Computed values

With ωB97X-D3(BJ), we obtain for gaseous NbI5⁺ (doublet, rearranged, cation of: niobium pentaiodide) a shortest niobium–iodine distance of 2.525 Å.